First-principles data

Compound  Symmetry  Functional  DOS near EF (about ±0.4 eV) [states/eV per atom]
Ti2ZnSn  P4/mmm  DFT (LDA)  0.828